First-principles data

Calculations on orthorhombic Pu₂HfH₆ (Immm, orthorhombic) with r2SCAN yield a ΔE_f of -0.57 eV per atom.
Calculations on monoclinic FeSbO₂F₂ (C2/c, monoclinic) with r2SCAN+U shifted to the HSE06 gap yield a RI (long-wavelength limit) of 2.05, an ion-clamped dielectric constant of 4.19, a RI at 589 nm of 2.23, a long-wavelength refractive-index anisotropy of 0.294, a Δn(589 nm) of 0.537 and a photon energy at which the direct absorption coefficient reaches 1 μm⁻¹ of 2.38 eV.